Simulation summary

Rb3KI4 (Cmmm, orthorhombic), (001)-plane biaxial strain: -3%, cell clamped out of plane
functional: SCAN+rVV10
E_strain: 8.921 meV per atom
half-trace of the in-plane stress tensor (compression negative): -1.070 GPa

PbCd5Se6 (C2/m, monoclinic)
functional: SevenNet-l3i5 (machine-learned potential)
formation enthalpy: -0.50 eV per atom